At the DFT-r2SCAN level, the W<sub>V</sub> defect in vanadium aluminum carbide V<sub>2</sub>AlC [P6<sub>3</sub>/mmc] shows a magnetic moment on the W atom of 0 μB, a trace of the relaxation volume tensor of 3.1 Å^3 and a d<sub>min</sub>(W-C) of 2.07 Å.